Computed values

HfZrTi2S8, Sn_{Ti} in a sheet, site fraction 1/6 by optB88-vdW -> conduction band minimum below the vacuum level 6.01 eV
(11-20)-oriented KBiTe2 surface (R-3m), 4.5 Å slab by r²SCAN -> conduction band minimum below the vacuum level 2.77 eV